anatase TiO2, (112) film at +3% biaxial strain, space group C2/c, the ideal anatase cell's axes a ≤ b, single domain at 0 K and fixed strain; r²SCAN+rVV10 with PBEsol's Born charges and ε∞ (remark: this method missed its lab check); smallest eigenvalue of the static dielectric tensor 28.7; middle eigenvalue of ε_static 65.8; ε_static (largest eigenvalue) 75.8